{"formula": "AgCu2GeSe4", "sg": "I-42m", "xc": "r2SCAN", "resistivity times mean free path along worst axis [×10⁻¹⁶ Ω m²]": 25.2}
{"formula": "Nb3Mo7 intermetallic", "sg": "C2/m", "xc": "r2SCAN", "resistivity times mean free path along worst axis [×10⁻¹⁶ Ω m²]": 8.34}
{"formula": "In5I6 (indium iodide)", "sg": "C2/m", "xc": "r2SCAN+rVV10", "resistivity times mean free path along worst axis [×10⁻¹⁶ Ω m²]": 116}
{"formula": "Y3AuC (yttrium gold carbide)", "sg": "Pnma", "xc": "r2SCAN", "resistivity times mean free path along worst axis [×10⁻¹⁶ Ω m²]": 47.3}